{"compound": "hexagonal La2O3", "space_group": "P-3m1", "system": "Al–Hf defect pair (Al_La–Hf_La), charge +1, C1 but nearly Cs symmetry", "method": "r²SCAN", "⟨d(Al–O)⟩ over 4 O neighbors of the defect Al [angstrom]": 1.804, "net μ_spin [Bohr magnetons]": 0}